{"compound": "triclinic VYSe4", "space_group": "P-1, no. 2", "method": "r²SCAN+rVV10", "F_vib including zero-point energy at 50 K [meV atom⁻¹]": 29, "F_vib including zero-point energy at 100 K [meV atom⁻¹]": 24, "F_vib including zero-point energy at 200 K [meV atom⁻¹]": 0.0, "F_vib including zero-point energy at 298 K [meV atom⁻¹]": -33, "F_vib including zero-point energy at 600 K [meV atom⁻¹]": -180, "F_vib including zero-point energy at 1000 K [meV atom⁻¹]": -434}
{"compound": "Ba2La2Mn4O11", "space_group": "Cmmm", "system": "at 600 K", "method": "r²SCAN+U", "frequency ω at which the normalized cumulative κL reaches 50% [1/cm]": 61, "frequency ω at which the normalized cumulative κL reaches 90% [1/cm]": 306}